Computed values

With r2SCAN+rVV10, we obtain for AgTlS (Pnma) a magnetization M of 0.00 μB per atom.
Calculations on Fe3Li4O8 (C2) with r2SCAN+U yield a magnetization M of 0.00 μB per atom.
Calculations on pyrite-type CoPS with r2SCAN+rVV10 yield a magnetization M of 0.00 μB per atom.
Calculations on AlHfTaO6 (P-1) with DFT-PBE yield a magnetization M of 0.00 μB per atom.
With DFT (r2SCAN), we obtain for RbUN2 (Imma) a magnetization M of 0.00 μB per atom.
With DFT (r2SCAN), we obtain for Nb4C2N (P2/c) a magnetization M of 0.00 μB per atom.
Calculations on BaV2ReO8 (P-3m1) with DFT (r2SCAN) yield a magnetization M of 0.00 μB per atom.
Calculations on NaKO (P4/nmm) with hybrid DFT (HSE06) yield a magnetization M of 0.00 μB per atom.
Calculations on GdPaPt2 (Amm2) with DFT (r2SCAN) (remark: the magnetic order is undecided) yield a magnetization M of 0.00 μB per atom.
Calculations on Na2FeF4 (Cm) with r2SCAN+rVV10 (remark: the magnetic order is undecided) yield a magnetization M of 0.57 μB per atom.
Calculations on NiCuKF6 (F-43m) with DFT (r2SCAN) yield a magnetization M of 0.00 μB per atom.
With DFT (r2SCAN), we obtain for Na3KSiO4 (P-1) a magnetization M of 0.00 μB per atom.
With BEEF-vdW, we obtain for ZnMgCaN2 (P3m1) a magnetization M of 0.00 μB per atom.
With DFT (r2SCAN), we obtain for CrNaCsN2 (C2/m) a magnetization M of 0.00 μB per atom.
With r2SCAN+D4, we obtain for C3H7O3Br (P1) a magnetization M of 0.00 μB per atom.
With r2SCAN+rVV10, we obtain for CdSiAs2 (C222) a magnetization M of 0.00 μB per atom.
With DFT (r2SCAN), we obtain for half-Heusler IrMnSb (remark: the magnetic order is undecided) a magnetization M of 1.15 μB per atom. In experiments on it, the saturation moment per atom is 1.27 μB (C1_b half-Heusler).
Calculations on OsCr3B2 (Cm) with DFT (r2SCAN) yield a magnetization M of 0.32 μB per atom.
Calculations on Cs4Ni3O7 (C2) with r2SCAN+U (remark: the magnetic order is undecided) yield a magnetization M of 0.14 μB per atom.
Calculations on TaBa2O3N (Cmme) with DFT (r2SCAN) yield a magnetization M of 0.00 μB per atom.
Calculations on LiBe3F7 (R3) with DFT-PBE yield a magnetization M of 0.00 μB per atom.
Calculations on Cs3BAs2 (C2/c) with DFT (r2SCAN) yield a magnetization M of 0.00 μB per atom.
With r2SCAN0, we obtain for BeCO3 (Ama2) a magnetization M of 0.00 μB per atom.
Calculations on CrKOF2 (Pmma) with DFT-PBE yield a magnetization M of 0.00 μB per atom.